Simulation summary

Crystal; Space group; Method; Result; expt.
orthorhombic In₃VO₇; #63; r²SCAN; electronic permittivity by r2SCAN 6.09; -
Zn2InSbO6; R3; r²SCAN; energy of formation -1.67 eV per atom; -
rhombohedral As₃Se₂; #166; r²SCAN+rVV10; calculated band gap 0.00 eV; As3Se2 (amorphous): optical gap = 1.85 eV (film, unimplanted, optical absorption)
skutterudite Sn3Ir2Te3; R-3; HSE06; calculated band gap 1.14 eV; -